Simulation summary

rev-vdW-DF2//r2SCAN+rVV10 predicts that the reaction MoO2Cl2 → MoO2Cl* + Cl* at a full inhibitor layer of (dimethylamino)trimethylsilane (bound by SiMe3(NMe2) + H* → SiC3H9* + C2H7N; 3.1 per nm²) on hydroxylated (-111) surface of monoclinic HfO2 with terminal and bridging OH coverages of 2.3 and 2.3 nm⁻², respectively (lateral cell area: 1.31 nm²) (remark: not checked against measurements; the top may be a constrained point on the way into the layer; the top of the way in, as none of the reaction's own was located) has an apparent activation energy relative to the separated reactants of 0.59 eV.
optB88-vdW//r2SCAN+rVV10 gives the reaction [C4H9S]* + WCl5 → Cl* + [C4H9S]WCl4 at a full inhibitor layer of butanethiol (bound by BuSH → C4H9S* + ½ H2; 6.1 per nm²) on clean W(110) surface (lateral cell area: 1.48 nm²) (remark: not checked against measurements; a higher saddle may lie on the way; an inhibitor lifts off the surface, over an unknown barrier; includes a rearrangement of the surface; the top may be a constrained point on the way into the layer) an apparent activation energy relative to the separated reactants of 1.46 eV.
rev-vdW-DF2//r2SCAN+rVV10 predicts that the reaction NiCp2 → Ni(C5H5)* + C5H5* (NiCp2 = bis(cyclopentadienyl)nickel) at a full inhibitor layer of aniline (bound by aniline → C6H6N* + ½ H2; 4.5 per nm²), less one molecule per cell, on bare TiN(100) (1.78 nm² cell) (remark: not checked against measurements; from a constrained structure, not a true saddle) has an apparent activation energy relative to the separated reactants of 3.00 eV, an activation barrier relative to the adsorbed state of 3.61 eV and a change in transition-state energy due to the inhibitor (inhibited − uninhibited, most favorable site on each) of 4.51 eV.
r2SCAN+rVV10 gives the reaction HfCp(OMe)3 → Hf(C5H5)(OMe)2* + OMe* (HfCp(OMe)3 = (cyclopentadienyl)trimethoxohafnium) at a full inhibitor layer of acetic acid (bound by AcOH → C2H3O2* + ½ H2; 6.7 per nm²), less one molecule per cell, on clean Cu(111) surface (lateral cell area: 1.48 nm²) (remark: not checked against measurements; the inhibitors move aside, over an unknown barrier) an apparent activation energy relative to the separated reactants of 0.06 eV, an activation barrier relative to the adsorbed state of 0.88 eV, a change in transition-state energy due to the inhibitor (inhibited − uninhibited, most favorable site on each) of 0.81 eV and a reaction energy before product desorption, relative to the separated reactants of -0.91 eV.